B-doped Σ7 (321)[1̄11] symmetric tilt grain boundary of fcc Rh, interstitial, 1.23 solute atoms/nm²
functional: r²SCAN
nearest-neighbour B–Rh spacing (minimum): 2.14 Å
net atomic charge of the B solute from Bader analysis: 0.13 e
dilation normal to the GB plane relative to the clean GB: 0.05 Å

otherwise H-passivated Ge(001)-2×1 surface, reaction Cl* + H* → HCl(g) (recombinative desorption) with one atom from each of two neighbouring top atoms that aren't dimerised (GeH-Cl and SnH-H), 2.56 nm² surface cell
functional: HSE06-D3(BJ)//r2SCAN+rVV10
remark: r2SCAN+rVV10 missed its lab check on barriers; a lower path may exist
activation energy: 1.69 eV
reverse barrier from the adsorbed products: 1.58 eV

amorphous SiO2 with 4.1 OH per nm², S atom (in O2S; bonded to 2 O, and to O of the surface) of reacted SO2 (inserted into a surface Si-O bond), coverage 0.69 per nm²
functional: r2SCAN ΔSCF on r2SCAN+rVV10 geometries
remark: not checked against measurements; one small patch, and a learned potential made the glass; the surface is metastable, as it has a lower form; other products may be lower
sulfur 2p3/2 core-electron binding energy shift (ΔCEBE) from S bonded to 2 O in gaseous SO₂: -0.62 eV
initial-state term of ΔE_B(S 2p3/2) relative to S attached to 2 O in SO₂ gas: 0.91 eV
screening term in ΔE_B(S 2p3/2) relative to S bound to 2 O in SO₂(g): -1.53 eV

CaSi [#63], vacant Ca site
functional: PBEsol
remark: the same calculation in r2SCAN missed its lab check on diffusion in compounds
migration barrier along the a axis: 1.24 eV
E_a for diffusion ∥ a, including the formation energy, stoichiometric material at 300 °C: 2.81 eV
migration barrier along b: 1.24 eV
b-axis diffusion activation energy, E_f + E_m, stoichiometric crystal at 300 °C: 2.81 eV
migration energy E_m (∥ c): 1.17 eV
activation enthalpy for diffusion parallel to c, ΔH_f + ΔH_m, at stoichiometry and 300 °C: 2.74 eV

SiH2Cl adsorbed on Si-terminated NiSi2(111)
functional: rev-vdW-DF2
nearest-neighbour distance from adsorbate Si to surface Si: 2.34 Å
adsorbate Si–H bond length: 1.49 Å
adsorbate Si–Cl bond length: 2.08 Å

As(NH₂) + H⁻ channel of DEA to gaseous AsH(NH₂)
functional: CCSD(T)//ωB97X-D3(BJ)
remark: not checked against measurements; a ground state's spin is unsure
reaction threshold energy from thermochemistry at 0 K: 2.15 eV

bare Ru(0001), reaction [C2H5O]* + Ru(EtCp)2 → EtCp* + [C2H5O]Ru(EtCp) (Ru(EtCp)2 = bis(ethylcyclopentadienyl)ruthenium) at a full inhibitor layer of ethanol (bound by EtOH → C2H5O* + ½ H2; 5.7 per nm²), 1.57 nm² cell
functional: r2SCAN+rVV10
remark: not checked against measurements; the separated products may be too high
overall energy change of reaction from isolated reactants to isolated products: 2.63 eV

amorphous InGaZnO4 of low density (5.24 g/cm³), O atom (bonded to 1 Ga and 2 Zn at 1.84 to 1.92 Å), defect-free, quenched sample 4
functional: LAK on r2SCAN geometries
remark: such values missed their lab check; a learned potential made the glass
¹⁷O quadrupole coupling constant (C_Q): 4.96 MHz

heavily sulfur-doped ZnO (P63mc, 6.25% of the oxygen replaced, 2.6×10²¹ dopant atoms/cm³), periodic dopants in charge state q = 0, undoped lattice parameters from r2SCAN, w/o SOC
functional: LAK on r2SCAN geometries
remark: not checked against measurements
number of mobile carriers per dopant in the bands of the host: 0.00

HfZrO₄ [#7], F interstitial, alloy with ordered site occupancies, in the most stable geometry found along its diffusion pathway
functional: HSE06
remark: a rival form or path lies close; not checked against measurements
defect relaxation volume in charge state -1 at E_F = E_VBM: 5.8 Å³
Ω_rel for q = -1 with E_F at the conduction-band minimum: 4.1 Å³

a-In-Ga-O (cation ratio In:Ga = 3:1), In atom (bonded to 5 O and 1 H; to 6 O without the defect; 2.03 Å from the defect) at an O vacancy holding one H (charge +1; as H on metal; the missing O was bonded to 3 In and 1 Ga; nearest metals Ga at 1.7 Å, In at 2.2 Å, In at 2.5 Å, Ga at 3.3 Å and In at 3.4 Å)
functional: r²SCAN
remark: not checked against measurements; a learned potential made the glass; without the cell's charged background, about 0.2 eV higher per unit of positive charge; with the core hole its sign may differ
In 1s BE shift (initial state only) vs. mean In BE of the defect-free film: 0.34 eV
initial-state In 1s core-level binding energy shift relative to the same atom in the defect-free structure: 0.26 eV

bare AlN(101̄0) surface, recoil ejection of N from the surface, PKA: outermost N with 3 N–Al bonds to the surface, E_PKA = 11.28 eV, direction: outward normal, cell: 0.93 nm², temperature: 0 K, one trajectory
functional: r2SCAN molecular dynamics
perpendicular kinetic energy E_⊥ of N at 4.4 fs: 9.94 eV
perpendicular kinetic energy E_⊥ of N at 9.35 fs: 6.86 eV
perpendicular kinetic energy E_⊥ of N at 14.42 fs: 4.14 eV
perpendicular kinetic energy E_⊥ of N at 21.83 fs: 3.19 eV
perpendicular kinetic energy E_⊥ of N at 30.13 fs: 2.39 eV
perpendicular kinetic energy E_⊥ of N at 39.3 fs: 1.80 eV

theta-Al₂O₃, aluminum–oxygen divacancy, charge -2, spin 1/2, on the Al site with 4 O at a mean 1.77 Å and the O site with 3 Al at a mean 1.83 Å, about Cs symmetry, nucleus: Al with 5 O at 1.85 to 1.99 Å, with the most spin, mean of 2 alike
functional: PBEsol on HSE06 geometries
remark: the isotropic part lacks core polarization
²⁷Al isotropic hyperfine coupling constant: 323 MHz
²⁷Al anisotropic hyperfine constant b (A∥ = a + 2b): 17.7 MHz

CuH⁺ + Cl dissociation channel of the isolated, rearranged CuHCl⁺ ion
functional: ωB97M-V//ωB97X-D3(BJ)
remark: not checked against measurements
energy of dissociation at 0 K: 4.60 eV

bare Co(0001), ordered monolayer of the thiol C12H23F3S (R-SH → RS* + ½ H2, R = 12,12,12-trifluorododecyl), 4.76 molecules per nm², 1 per cell
functional: optB88-vdW on rev-vdW-DF2 geometries
remark: not checked against measurements; uncertain by about 0.2 μB
m_spin(coated FM slab) − m_spin(uncoated FM slab): -0.7 μB per molecule

gaseous CrS, name: chromium monosulfide
functional: ωB97M-V//ωB97X-D3(BJ)
weight of S-centered 3p orbitals in the relaxed anion's excess-electron orbital: 70 %
weight of Cr-centered 3d orbitals in the relaxed anion's excess-electron orbital: 20 %
fraction of the relaxed anion's excess-electron orbital outside the occupied free-atom shells: 10 %
√⟨r²⟩ of the excess-electron orbital at the anion's equilibrium structure: 1.9 Å

Si(100)-(2×1):F with one F on each dimer atom, etch step F2(g) → F (on a further Si) + F (on its neighbour Si and a further Si), with the surface's Si-Si parted (the first reaction of F2 near the Ge-Si back bond of (*Si)2GeF2; once the site has reacted with 1 F2; Ge in place of the reacting Si atom), 1.18 nm² surface cell
functional: HSE06-D3(BJ)//r2SCAN+rVV10
remark: r2SCAN+rVV10 missed its lab check on barriers; another bond may react more easily; the saddle may be that of another motion
activation energy from the adsorbed state: 0.03 eV
transition-state energy vs. reactants at infinite separation: 0.02 eV
reverse activation barrier, E_a,rev: 5.36 eV
overall energy barrier (largest energy rise from any state to any later state): 0.03 eV

(110) face of molybdenum with one aluminum atom incorporated substitutionally in its first atomic layer
functional: rev-vdW-DF2
remark: this method missed its lab check on pure metals
Al-for-Mo substitution energy vs. solid aluminum and molybdenum: -1.32 eV
segregation energy E_seg with respect to the same type of site at a depth of 4.4 Å (negative if this site is favoured): -0.78 eV

shorted VN/KNbO₃/VN ferroelectric capacitor (tetragonal P4mm film, all layers (001)-oriented), 17 cation planes thick, ending in NbO2, rock-salt VN strained to fit the film, abrupt single-domain model
functional: LDA on r2SCAN+rVV10 geometries
remark: the same calculation in HSE06 missed its lab check; sensitive to the k-mesh; carriers spilled into the film in r2SCAN+rVV10, so barriers and fields reflect a pinned band edge, not the interface
electron Schottky barrier height with polarization pointing away from the interface: -0.37 eV
n-type SBH (polarization into the interface): -0.40 eV
Φ_p (P pointing away from the interface): 1.89 eV
hole Schottky barrier height with polarization pointing toward the interface: 1.92 eV

fragmentation of an isolated HfCl(NH₂) molecule into HfCl⁻ and NH₂ upon electron attachment
functional: ωB97M-V//ωB97X-D3(BJ)
remark: not checked against measurements; the spin-orbit correction may lower a closed shell slightly too much
reaction threshold energy from thermochemistry at 0 K: 4.22 eV

amorphous HfO2 on amorphous SiO2, interstitial H (charge -1; 2.3 Å into the amorphous SiO2 from the interface; nearest its centre are H at 0.0 Å, Si at 1.5 Å and O at 2.4 Å) in a stack
functional: PBEsol on HSE06 geometries
remark: atoms' shifts narrowly missed their lab check; one small model of the interface
defect-induced initial-state Si 2p CLS of a single atom at 3.3 Å from the centre of the defect: -0.27 eV
defect-induced ΔE_B(O 1s) (initial state, one atom 3.3 Å from the defect center, lower of 2 distinct values there): -0.42 eV
defect-induced initial-state O 1s binding-energy shift averaged over 2 atoms 3.3 Å from the defect center (higher-valued of 2 site types at that distance): -0.15 eV

fluorinated (1̄11) surface of monoclinic HfO₂ with 18.3 F atoms per nm², reaction Hf* + TMEDA(g) → Hf(TMEDA)* (TMEDA = tetramethylethylenediamine) at a top Hf atom (originally bonded to already come out onto the surface, 6.3 Å from its site, and has 6 F), rebuilt surface, 1.31 nm² simulation cell
functional: RPBE//r2SCAN+rVV10
remark: not checked against measurements; the surface has many rebuilt forms, and lower ones may exist; the surface is metastable, as it has a lower form
energy of reaction for ligand uptake: -0.34 eV

solid Ta(NtBu)(NMe2)3, disordered molecular solid treated as ordered, R3̄ symmetry, primitive cell of 2 formula units, packing assumed from the corresponding niobium compound
functional: rev-vdW-DF2
remark: this method missed its lab check on differences between like compounds; this functional's sublimation energies depend on the pseudopotentials
ΔE_sub (static, no vibrations): 102.1 kJ/mol
ΔH_sub(298 K): 97.4 kJ/mol
crystal dissociation energy into unrelaxed monomers: 103.3 kJ/mol
negative of the monomer deformation energy in the crystal (−E_def): -1.2 kJ/mol

hydroxylated anatase TiO2(001), with 4.7 terminal OH per nm², surface Ti atom (bonded to 4 O, and to S of the adsorbate; 1.5 Å below the adsorbate-free surface's top heavy atom) beside the adsorbed product of the step OH* + EtSH → SEt* + H2O, coverage 0.78 per nm²
functional: HSE06 ΔSCF on r2SCAN+rVV10 geometries
remark: its lab check passed, but had no case like this; the real surface's full reconstruction is left out; its calibration, in a metal, may not carry over; the product may have lower forms; less sure for a transition metal in a compound
Ti 2p3/2 BE (vs. E_vac of the adsorbate-free surface, one-point calibration to experiment): 462.95 eV

amorphous oxide with a metal composition of In:Ga:Zn = 4:1:1, O atom (bonded to 1 In and 2 Ga; 2.62 Å from the defect) at an O vacancy holding one H (charge -1; as H on metal; the missing O was bonded to 4 In; nearest metals Ga at 1.7 Å, In at 1.7 Å, In at 1.8 Å, In at 3.2 Å and Zn at 3.6 Å)
functional: LAK on r2SCAN geometries
remark: such values missed their lab check; a learned potential made the glass; it may ionize in a larger cell; metals trap two of the electrons, and in HSE06 such forms are almost never as stable as charge +1
¹⁷O quadrupole coupling constant (C_Q): 4.97 MHz

the reactant complex of the gas-phase protolysis ScCl3 + N2H4 → Sc(NH2NH)Cl2 + HCl, singlet
functional: ωB97X-D3(BJ)
H–Cl distance (bond formed in the reaction): 2.82 Å
hydrogen-chlorine bond order from Mayer analysis for the bond that the reaction forms: 0.03

tetragonal P42/nmc phase of HfO₂ with Sn on 6.25% of the cation sublattice and charge-uncompensated vacancies on 1.56% of the O sublattice, cell and ions relaxed to zero stress, single Hf₃₀Sn₂O₆₃ SQS cell
functional: HSE06
remark: not checked against measurements; the tetragonal cell is distorted, and is tetragonal only on average
calculated energy gap (counting any defect levels): 4.08 eV

gas-phase dissociative electron attachment e⁻ + 1-C4H8 → CH3CHCHCH2⁻ + H, parent molecule: 1-butene
functional: r2SCAN-D4//ωB97X-D3(BJ)
remark: not checked against measurements
reaction threshold energy from thermochemistry at 0 K: 2.96 eV

atomic Br adsorbate on the NbSi₂(101̄2) surface with Si termination
functional: r2SCAN+rVV10//rev-vdW-DF2
remark: the same calculation in rev-vdW-DF2 missed its lab check on binding energies
harmonic ΔG_ads at 200 °C, 10 Pa: -2.37 eV
harmonic ΔG_ads at 300 °C, 10 Pa: -2.16 eV
harmonic ΔG_ads at 400 °C, 10 Pa: -1.95 eV

anatase TiO₂ supercell of 16 formula units with 1 Ti replaced by Al and 1 H added interstitially, energetically most favorable arrangement found, stress-free cell (P1), referred to ideal anatase axes with a ≤ b, mechanically clamped single-domain response at 0 K
functional: r2SCAN+rVV10 with PBEsol's Born charges and ε∞
remark: this method missed its lab check
effective dielectric constant along the b axis over a ±1 MV/cm field range: 51.5
ΔP_b at 1 MV/cm (stiffer polarity): 4.47 μC/cm2
volumetric capacitive energy density at 1 MV cm⁻¹ along b, for the field sign giving the smaller induced polarization: 2.23 J/cm³
electric-field-induced polarisation under 1 MV/cm in the more polarisable sense of the b axis: 4.48 μC/cm2
b-axis energy storage density (ESD) at 1 MV/cm in the softer sense: 2.23 J/cm³

isolated neutral As–Ba atom pair, lowest-energy state found, classical scattering from the repulsive branch, Ba incident on As at rest, as a function of laboratory energy
functional: scalar-relativistic r2SCAN
remark: not checked against measurements
cross-section for nuclear stopping at an energy of 283 eV: 683 eV Å²
cross-section for nuclear stopping at an energy of 850 eV: 1260 eV Å²
cross-section for nuclear stopping at an energy of 2833 eV: 2280 eV Å²
cross-section for nuclear stopping at an energy of 8499 eV: 3570 eV Å²

3C-SiC [#216], H-on-C substitution, q = +1, H relaxed into a vacancy–H_i-like complex, phonon–electron scattering omitted, n_def = 1 × 10^20 cm^-3
functional: PBEsol (partly with r2SCAN force constants) + T-matrix and Boltzmann transport
remark: the same calculation in r2SCAN missed its lab check on dopants that give free carriers; the defect's scattering is probably a little low; may not be converged in the phonon mesh; from a small supercell, whose images affect the defect strongly
suppression of the phonon thermal conductivity at 300 K: 65 %
increase in inverse thermal conductivity at 300 K: 3.8 m K/kW